Simulation summary

Formula & Symmetry & Case & Theory & Remark & Result \\
\hline
Mg2SnO4 (magnesium orthostannate) & C2/m & -0.75% uniaxial strain along [100] & PET-OMat-S (machine-learned potential) & - & strain energy 0.316 meV per atom; uniaxial stress σ (positive in tension) -1.133 GPa \\
ZrP (zirconium monophosphide) & P6_3/mmc & on the lattice of NpP & PET-OMat-S (machine-learned potential) & doubtful: it relaxed to a cell whose proportions differ from the given one's by over 8%; without LO-TO splitting & maximum zone-center phonon frequency (no LO-TO splitting) 288 cm-1 \\
As2GeNi7 & I4/mmm & - & DFT (r2SCAN) & - & E_f -0.25 eV atom⁻¹ \\
CuNb16Pt & Cmmm & +1.6% biaxial strain in the (010) plane & DFT (r2SCAN) & - & maximum first-shell bond length around platinum 2.849 Å; strain perpendicular to the (010) plane -1.910 % \\